Simulation summary

HSE06 run on In2GaNAs2 (P3m1) finished: cell volume per atom = 21.9 Å3/atom
vdW-DF-cx run on W₂RhAg (I4/mmm) finished: cell volume per atom = 15.1 Å3/atom
r²SCAN run on Y₂Mn₃RuSi₄ (C222) finished: cell volume per atom = 16.1 Å3/atom
PET-OMat-S (machine-learned potential) run on AuB3 (P-6m2) finished: cell volume per atom = 9.6 Å3/atom
HISS run on FrLuSe₂ (R-3m) finished: cell volume per atom = 32.0 Å3/atom
rVV10 run on AlGaTe₃ (Cmc2₁) finished: cell volume per atom = 30.4 Å3/atom
PBEsol run on Ba₂Y₂AgAuSe₂Te₄ (Amm2) finished: cell volume per atom = 28.8 Å3/atom
r2SCAN+SOC run on HfAg2 (P6/mmm) finished: cell volume per atom = 18.3 Å3/atom
PBEsol+D3 run on ordered Sr₀.₂₅Ca₀.₇₅S (Cmmm) finished: cell volume per atom = 23.1 Å3/atom
PBEsol run on ordered Cs₁.₂₅K₀.₇₅S₀.₅Se₀.₅ (Cm) finished: cell volume per atom = 41.6 Å3/atom
LDA run on TiRuRhSn (F-43m) finished: cell volume per atom = 15.0 Å3/atom
r²SCAN run on HgMnSSe (Cm) (remark: not the ground state) finished: cell volume per atom = 25.6 Å3/atom
r²SCAN run on AuGaSe₂ (P4₂/m), +2% biaxial strain in the (110) plane finished: cell volume per atom = 31.5 Å3/atom
PBEsol+U+D3(BJ)-ATM run on CaLu₂S₃ (P-3m1) finished: cell volume per atom = 19.1 Å3/atom
HSE06 run on AuCuIn2O4 (P-6m2), at 4 GPa finished: cell volume per atom = 13.8 Å3/atom
optB88-vdW run on Tl2TaSI5 (I4mm) finished: cell volume per atom = 37.9 Å3/atom